Calculated properties

According to LDA, Al5 V1(10-10) (#182) (12.6 Å thick film) has a magnetic moment per atom of 0.15 μB per atom.
At the HSE12 level, a (001)-oriented film of B2 Mo1 Ni1 (film thickness ~13 Å, plane indexed on the ordered lattice, Co replacing the outermost Ni atoms) shows a magnetic moment per atom of 0.13 μB per atom.
At the PBEsol level, Ba2 S4 V1(100) (#139) (11.5 Å thick film) shows a magnetic moment per atom of 0.12 μB per atom.
At the PBEsol level, Co1 Fe5 Ni5 Pt1 (#8) shows a magnetic moment per atom of 1.52 μB per atom.
According to r2SCAN, the (110) surface of Rb3CrH6 (Fm-3m) (6.2 Å film) has a magnetic moment per atom of 0.30 μB per atom.
According to HSE06, Cr1 Mn1 O8 Sb2(100) (#65) (9.6 Å thick film) (remark: not the ground state) has a magnetic moment per atom of 0.47 μB per atom.
According to r2SCAN+rVV10, a two-dimensional crystal of Cr1 O6 Pd2 (#12) (N = 3 layers) has a magnetic moment per atom of 0.22 μB per atom.
At the AM05 level, a (110) film of MnAu2Zn (about 9 Å thick) shows a magnetic moment per atom of 1.03 μB per atom.
At the HSE06 level, O′3-type Na3SbCo2O6(010) (4.5 Å thick film) shows a magnetic moment per atom of 0.50 μB per atom.
According to PBEsol, Co1 Mn4 Ni3 (#229) has a magnetic moment per atom of 2.23 μB per atom.
At the HSE06 level, Mo1 O6 V2(100) (#136) (9.3 Å thick film) shows a magnetic moment per atom of 0.33 μB per atom.
At the r2SCAN level, Fe1 Pt5 Zn4(110) (#123) (7.9 Å thick film) shows a magnetic moment per atom of 0.37 μB per atom.
At the r2SCAN level, Mn4 Ni6 Pd1 Pt1 (#12) shows a magnetic moment per atom of 1.60 μB per atom.
According to r2SCAN, Co1 Hf1 Rh1 Sc1(110) (#216) (11.2 Å thick film) has a magnetic moment per atom of 0.15 μB per atom.
At the PBEsol level, the (001) surface of Co2C (Pnnm) (4.3 Å film) shows a magnetic moment per atom of 0.48 μB per atom.
At the AM05 level, Mn1 Nb1 O4(100) (#119) (5.8 Å thick film) shows a magnetic moment per atom of 0.67 μB per atom.
According to HSEsol, SrMn2F6 (C2/m) (remark: not the ground state) has a magnetic moment per atom of 1.11 μB per atom.
At the HSE06 level, a (10-10) film of TaCrGe (about 12 Å thick (on the ordered crystal's own axes)) shows a magnetic moment per atom of 0.39 μB per atom.
According to HSEsol, Eu1 K1 Na1 Nb1 O5(100) (#129) (11.3 Å thick film) has a magnetic moment per atom of 0.67 μB per atom.
At the r2SCAN+rVV10 level, Fe1 Zn2(001) (#63) (10.5 Å thick film) shows a magnetic moment per atom of 0.89 μB per atom.
According to r2SCAN+rVV10, Cl6 Ir1 Mn1 (#5) has a magnetic moment per atom of 0.50 μB per atom.
According to MGGAC, As2 Fe4 Sc1(100) (#136) (3.5 Å thick film) has a magnetic moment per atom of 1.47 μB per atom.
According to HSE06, Fe5 Ir1(100) (#65) (6.1 Å thick film) has a magnetic moment per atom of 2.67 μB per atom.
At the PBEsol level, the (101) surface of Ti3Pd2 (P4/mmm) (5.6 Å film) shows a magnetic moment per atom of 0.21 μB per atom.
According to PBEsol, Al4 Fe1 Mn1(101) (#123) (8.5 Å thick film) (remark: doubtful) has a magnetic moment per atom of 0.20 μB per atom.
According to r2SCAN, the (110) surface of Ni2P2O7 (C2/m) (5.0 Å film) (remark: not the ground state) has a magnetic moment per atom of 0.36 μB per atom.
At the HSEsol level, potassium chromite (#194) (remark: not the ground state) shows a magnetic moment per atom of 0.75 μB per atom.
According to HISS, Cu5 Ni2 Pt1(100) (#139) (3.6 Å thick film) has a magnetic moment per atom of 0.25 μB per atom.
At the MGGAC level, a two-dimensional crystal of Co1 Mn1 O4 (#12) (N = 3 layers) shows a magnetic moment per atom of 0.67 μB per atom.
At the r2SCAN level, Cr1 Ir1 Si1 V1(110) (#216) (4.1 Å thick film) (remark: doubtful) shows a magnetic moment per atom of 0.48 μB per atom.
At the BLYP level, the (11-20) surface of Ir3Ni (P-6m2) (5.4 Å film) (remark: doubtful) shows a magnetic moment per atom of 0.12 μB per atom.
According to r2SCAN, Fe2 Ni2 Pd1 Pt2(001) (#12) (11.7 Å thick film) has a magnetic moment per atom of 1.33 μB per atom.